First-principles data

formula & theory & remark & binding energy of the free neutral atom to the sheet (positive if bound) [eV] \\
\hline
F-adatom defect on free-standing monolayer GeSe in the puckered phase & rev-vdW-DF2 & a carrier spreads over the cell; its spin or shape changed in this method; not checked against measurements & 3.90 \\
intralayer B interstitial in free-standing monolayer 1T-SnS$_{2}$ & r2SCAN+rVV10 & depends on the cell's size; a carrier spreads over the cell; not checked against measurements & 5.16 \\
adatom of Ni on the Se face of free-standing Janus 2H-MoSSe monolayer & rev-vdW-DF2 & not checked against measurements & 2.91 \\
intralayer interstitial Pd in free-standing monolayer MoSe$_{2}$ (2H phase) & DFT-HSE06 & the same atoms are lower as another defect; not checked against measurements & -1.87 \\
an adatom of Cl on the S face on free-standing monolayer WSSe (Janus 2H) & r2SCAN+rVV10 & not checked against measurements & 0.86 \\
atomic tungsten adsorbed on suspended monolayer 2H-WS$_{2}$ subjected to 4% equibiaxial tension & r2SCAN+rVV10 & the adatom has sunk in, nearly as a split interstitial; the same atoms are lower as another defect; not checked against measurements & 2.99 \\